Task: estimate the r2SCAN+rVV10 result for S substituting for Ni at the coincidence interface of Pnma NiSi(010) with two sheets of graphene (one solute atom per 1.13 nm², matched at 4:21 surface cells, rotated by 12.6°, graphene strained by 2.4% and 1%) (remark: not checked against measurements; an idealized interface, with no sites tried inside the graphene).
Answer: free-surface segregation energy from a substitutional site in bulk NiSi (negative if bound), solute on the NiSi fracture surface -5.10 eV

Task: estimate the r²SCAN result for S substituting for Ni at the coincidence interface of Pnma NiSi(010) with Ta-terminated WC-type TaN(0001) (A = 1.42 nm² per solute, coincidence lattice of 5:19 surface meshes, azimuthal rotation 7.4°, TaN strained by 3.5% and -3%) (remark: not checked against measurements; an idealized interface, with no sites tried inside the TaN; the host has moments that may be an artifact; the conductor would break within itself first).
Answer: free-surface segregation energy from a substitutional site in bulk NiSi (negative if bound), solute on the NiSi fracture surface -5.17 eV